DFT results

| crystal | space group | case | functional | surface energy [J m-2] |
|---|---|---|---|---|
| parakeldyshite (Na2ZrSi2O7) | P-1 | (110) surface plane, O termination above Na | r2SCAN meta-GGA | 0.98 |
| MgCN2 (magnesium carbodiimide) | R-3m | (01-12) surface plane, N termination above MgC | r2SCAN meta-GGA | 0.55 |
| ZrNiGa2(110) surface | I4mm | a half-occupied layer of Ni2Ga4 termination above Zr | r2SCAN meta-GGA | 1.65 |
| Y3Au(100) surface | Pnma | 2 Y termination above Au | r2SCAN meta-GGA | 1.17 |